Calculated properties

r2SCAN+rVV10 with HSE06 band edges predicts that the CuInS2(101)/In2Ge2O7(010) interface has a valence band offset of CuInS2 with respect to In2Ge2O7 of 2.73 eV and a conduction band offset of CuInS2 with respect to In2Ge2O7 of 0.0422 eV.